Calculated properties

[rev-vdW-DF2//r2SCAN+rVV10] clean copper (111) surface, reaction TiI4 → TiI3* + I* at a full inhibitor layer of aniline (bound by aniline → C6H6N* + ½ H2; 5.4 per nm²), less one molecule per cell,, slab cell with a surface area of 1.48 nm² (remark: not checked against measurements): saddle-point energy relative to the isolated reactants = 0.50 eV, surface reaction barrier starting from the adsorbed state = 0.94 eV, ΔETS, inhibited minus uninhibited surface, each at its best site = 2.58 eV, ΔE_rxn (separated reactants → adsorbed products) = -0.28 eV
[transition-state theory on rev-vdW-DF2//r2SCAN+rVV10] bare W(110), H2O adsorbed on a full inhibitor layer of 1,3-dimethylimidazol-2-ylidene (bound by IMe → C5H7N2* + ½ H2; 3.4 per nm²), 1.48 nm² cell, gas at 10 Pa (remark: r2SCAN+rVV10 missed its lab check on layers' densities and losses): log₁₀ of the equilibrium fractional surface coverage of the undissociated molecule at 250 °C, reactions excluded = -8.2
[transition-state theory on r2SCAN+rVV10] clean ruthenium (0001) surface, reaction [C8H17S]* + Ru(tmm)(CO)3 → [C8H17S]Ru(tmm)(CO)2* + CO (Ru(tmm)(CO)3 = tricarbonyl(trimethylenemethane)ruthenium) at a full inhibitor layer of 1-octanethiol (bound by OctSH → C8H17S* + ½ H2; 5.7 per nm²), 10 Pa gas pressure, 1.57 nm² cell (remark: not checked against measurements; from a constrained structure, not a true saddle; with estimated vibrations): Arrhenius activation energy of the reaction from the adsorbed state at 250 °C = 3.25 eV, log10(ν / s⁻¹) of the reaction out of the adsorbed state at 250 °C = 12.5, decadic logarithm of the rate coefficient in s⁻¹ for reaction out of the adsorbed state at 250 °C = -18.9, log10 of the fraction of impinging molecules that react at 250 °C = -34.5
[transition-state theory on HSE06-D3(BJ)//r2SCAN+rVV10] amorphous HfO2 with 6.7 OH per nm², reaction [C8H17O3P]H* + HfCp(NMe2)3 → [C8H17O3P]Hf(C5H5)(NMe2)2* + HNMe2 (HfCp(NMe2)3 = (cyclopentadienyl)tris(dimethylamido)hafnium) at a full inhibitor layer of octylphosphonic acid (bound by OctPO3H2 + OH* → PC8H17O3* + H* + H2O; 5.0 per nm²), less one molecule per cell,, 1.19 nm² cell, gas at 10 Pa (remark: not checked against measurements; from a constrained structure, not a true saddle; one patch of a glass that a learned potential made; the final products' energy is unknown; the reference layer relaxed to a lower form; with estimated vibrations): log10 of net reaction events per site per second at 150 °C, disregarding competing reactions = -59.4, log10 of net reaction events per site per second at 250 °C, disregarding competing reactions = -49.4, log10 of net reaction events per site per second at 350 °C, disregarding competing reactions = -42.6
[transition-state theory on r2SCAN+rVV10] TiN(111) slab with NH groups filling all the positions that would continue the N sublattice, reaction N-H* + MoF6 → N-MoF5* + HF, 10 Pa gas pressure, 0.93 nm² cell (remark: this method missed its lab check on sticking probabilities; crowded by its periodic images; the adsorbed molecule is an ion): Arrhenius activation energy of the reaction from the adsorbed state at 250 °C = 1.57 eV, log10(ν / s⁻¹) of the reaction out of the adsorbed state at 250 °C = 10.8, decadic logarithm of the rate coefficient in s⁻¹ for reaction out of the adsorbed state at 250 °C = -4.3
[rev-vdW-DF2//r2SCAN+rVV10] wurtzite CoO(0001) with 5.7 bridging OH per nm² (a model of cobalt's native oxide), reaction Ru(tmm)(CO)3 → C7H5O3Ru* + H* (by C-H scission; Ru(tmm)(CO)3 = tricarbonyl(trimethylenemethane)ruthenium) at a full inhibitor layer of butanethiol (bound by BuSH + OH* → C4H9S* + H2O; 5.7 per nm²), 1.40 nm² cell (remark: not checked against measurements; a structure isn't fully relaxed; from a constrained structure, not a true saddle; this method nearly closes the oxide's gap): saddle-point energy relative to the isolated reactants = 6.24 eV, surface reaction barrier starting from the adsorbed state = 6.56 eV, ΔETS, inhibited minus uninhibited surface, each at its best site = 5.91 eV
[transition-state theory on r2SCAN+rVV10] Si0.5Ge0.5(100), with OH on each dimer's Si and H on its Ge, on alternate sides of the row, reaction MoO2Cl2 → MoOCl2(H)* + O* (in which the surface's Si-Ge bond parts, with what it took from the surface in brackets) at a full inhibitor layer of (dimethylamino)trimethylsilane (bound by SiMe3(NMe2) + H* → SiC3H9* + C2H7N; 3.3 per nm²), less one molecule per cell,, 1.22 nm² cell, gas at 10 Pa (remark: not checked against measurements; a structure isn't fully relaxed; from a constrained structure, not a true saddle; one random arrangement of the alloy; other bonds change too; the product can fall back, so it assumes a further step that takes 1 s; with estimated vibrations): log10 of net reaction events per site per second at 250 °C, disregarding competing reactions = -6.0, log10 of net reaction events per site per second at 400 °C, disregarding competing reactions = -6.4, log10 of net reaction events per site per second at 550 °C, disregarding competing reactions = -7.9
[transition-state theory on HSE06-D3(BJ)//r2SCAN+rVV10] a-Al2O3 (7.2 OH/nm²), reaction O-H* + MoO2(acac)2 → O-MoO2(acac)* + Hacac (MoO2(acac)2 = bis(acetylacetonato)dioxomolybdenum) at a full inhibitor layer of aniline (bound by aniline + OH* → C6H6N* + H2O; 4.5 per nm²), 10 Pa gas pressure, 1.11 nm² cell (remark: not checked against measurements; a surface atom is drawn up, over an unknown barrier; crowded by its periodic images; from a constrained structure, not a true saddle; one patch of a glass that a learned potential made; the final products' energy is unknown; the slab has a lower form; with estimated vibrations): log10 of net reaction events per site per second at 150 °C, disregarding competing reactions = -61.4, log10 of net reaction events per site per second at 250 °C, disregarding competing reactions = -50.5, log10 of net reaction events per site per second at 350 °C, disregarding competing reactions = -43.1
[rev-vdW-DF2//r2SCAN+rVV10] disordered RuO2 layer on Ru(0001), with 3.8 OH per nm² (a model of ruthenium's native oxide), reaction O-H* + Hf(NMe2)4 → O-Hf(NMe2)3* + HNMe2 (Hf(NMe2)4 = tetrakis(dimethylamido)hafnium) at a full inhibitor layer of pyridine (bound by pyridine → pyridine*; 1.9 per nm²), less one molecule per cell,, slab cell with a surface area of 1.57 nm² (remark: not checked against measurements; its electronic state is in doubt; one patch of a glass that a learned potential made): ΔE_rxn (separated reactants → adsorbed products) = -2.57 eV, ΔE_rxn (separated reactants → separated products) = -2.32 eV
[transition-state theory on optB88-vdW//r2SCAN+rVV10] a-SiO2 (4.1 OH/nm²), bis(1-dimethylamino-2-propoxo)copper adsorbed on a full inhibitor layer of (dimethylamino)trimethylsilane (bound by SiMe3(NMe2) + H* → SiC3H9* + C2H7N; 2.8 per nm²), 10 Pa gas pressure, 1.45 nm² cell (remark: not checked against measurements; crowded by its periodic images; one patch of a glass that a learned potential made; the slab has a lower form; with estimated vibrations): log₁₀ of the equilibrium fractional surface coverage of the undissociated molecule at 250 °C, reactions excluded = -6.3
[transition-state theory on r2SCAN+rVV10] H-capped silicon (100)-(2×1) surface, one H on each atom of the dimers, reaction Ru(acac)2(CO)2 → RuC12H14O6* (in which the surface's Si-Si bond parts; Ru(acac)2(CO)2 = bis(acetylacetonato)dicarbonylruthenium), 10 Pa gas pressure, 2.36 nm² cell (remark: this method missed its lab check on sticking probabilities; with estimated vibrations): log10 of net reaction events per site per second at 150 °C, disregarding competing reactions = -23.0, log10 of net reaction events per site per second at 250 °C, disregarding competing reactions = -19.0, log10 of net reaction events per site per second at 350 °C, disregarding competing reactions = -16.3, log10 of net reaction events per site per second at 450 °C, disregarding competing reactions = -14.4
[optB88-vdW//r2SCAN+rVV10] β-Si3N4(0001) with 6.0 OH and 6.0 NH per nm², reaction N-H* + Mo(PhEt)2 → N-Mo(PhEt)(PhEt·H)* (Mo(PhEt)2 = bis(ethylbenzene)molybdenum), 1.50 nm² cell (remark: r2SCAN+rVV10 missed its lab check on barriers; a lower path may exist; a structure isn't fully relaxed; its electronic state is in doubt; the slab has a lower form): surface reaction barrier starting from the adsorbed state = 4.77 eV, saddle-point energy relative to the isolated reactants = 3.67 eV
[optB88-vdW//r2SCAN+rVV10] amorphous WO3 with 4.1 OH per nm² (a model of tungsten's native oxide), carrying the product of O-H* + MoOF4 → O-MoOF3* + HF, reaction MoOF3* + H2 → MoHF3(OH)*, 1.46 nm² cell (remark: not checked against measurements; from a constrained structure, not a true saddle; one patch of a glass that a learned potential made; the precursor's own reaction is doubtful): surface reaction barrier starting from the adsorbed state = 2.14 eV, saddle-point energy relative to the isolated reactants = 1.96 eV
[transition-state theory on rev-vdW-DF2//r2SCAN+rVV10] bare Rh(111), tetrakis(dimethylamido)hafnium adsorbed on a full inhibitor layer of butanethiol (bound by BuSH → C4H9S* + ½ H2; 7.0 per nm²), less one molecule per cell,, 0.99 nm² cell, gas at 10 Pa (remark: not checked against measurements; its electronic state is in doubt; r2SCAN+rVV10's magnetism here may be an artefact; the reference layer relaxed to a lower form; with estimated vibrations): log₁₀ of the equilibrium fractional surface coverage of the undissociated molecule at 250 °C, reactions excluded = -10.5
[r2SCAN+rVV10] bare Co(0001), reaction [C4H9S]* + MoCl5 → Cl* + [C4H9S]MoCl4 at a full inhibitor layer of butanethiol (bound by BuSH → C4H9S* + ½ H2; 6.1 per nm²), 1.47 nm² cell (remark: not checked against measurements; a higher saddle may lie on the way; an inhibitor lifts off the surface, over an unknown barrier; from a constrained structure, not a true saddle; includes a rearrangement of the surface; the top may be a constrained point on the way into the layer): saddle-point energy relative to the isolated reactants = 0.87 eV
[r2SCAN+rVV10] bare TaN(100) (cubic, distorted), inhibitor layer of pyridine (bound by pyridine → C5H4N* + ½ H2), surface cell area 1.54 nm², 0.6 molecules nm⁻² (remark: its electronic state is in doubt; r2SCAN+rVV10's magnetism here may be an artefact): mean carbon-tantalum bond length to the surface = 2.22 Å, mean nitrogen-tantalum bond length to the surface = 2.20 Å, average Bader partial charge of the largest surface-bound fragment of a molecule = -0.65 e, μ_cell(inhibited) − μ_cell(uninhibited), positive for the positive end outward = 0.25 e Å